First-principles data

rev-vdW-DF2 predicts that Ni(EtCp)2 adsorbed on Ni/Si-terminated NiSi(111) precovered with 3.9 CH3 per nm² (1.54 nm² cell) has a shortest bond from adsorbate C to surface Si of 1.97 Å, a longest C-C bond length within the adsorbate of 1.55 Å and a longest Ni-C bond length within the adsorbate of 2.14 Å.

rev-vdW-DF2 predicts that HCO(ads) on Mo3Si(110) with Si termination and a precoverage of 17.7 Si/nm² (1.35 nm² of surface per periodic cell) (remark: the surface itself rearranges; the search may have missed a lower arrangement of the layer) has a shortest bond from adsorbate C to surface Si of 1.98 Å, a shortest bond from adsorbate O to surface Si of 1.70 Å, a C-H bond length within the adsorbate of 1.10 Å and a C-O bond length within the adsorbate of 1.41 Å.

rev-vdW-DF2 gives CH3 adsorbed on Ni-terminated δ-Ni2Si(100) (axes b < a < c) precovered with 2.9 CH2CHCH2 per nm² (1.05 nm² cell) a shortest bond from adsorbate C to surface Si of 1.95 Å, a shortest bond from adsorbate C to surface Ni of 2.25 Å and a longest C-H bond length within the adsorbate of 1.13 Å.

rev-vdW-DF2 predicts that CH3(ads) on CoSi2(111) (Si-term., 6.3 CH2CHCH2/nm² preadsorbed) (1.12 nm² of surface per periodic cell) (remark: the surface itself rearranges; the search may have missed a lower arrangement of the layer) has a shortest bond from adsorbate C to surface Si of 1.89 Å and a longest C-H bond length within the adsorbate of 1.10 Å.

rev-vdW-DF2 gives Si-terminated HfSi(210) (lattice constants b < c < a) with adsorbed CH2CCHC a shortest bond from adsorbate C to surface Si of 1.90 Å, a shortest bond from adsorbate C to surface Hf of 2.14 Å, a longest C-C bond length within the adsorbate of 1.45 Å and a C-H bond length within the adsorbate of 1.10 Å.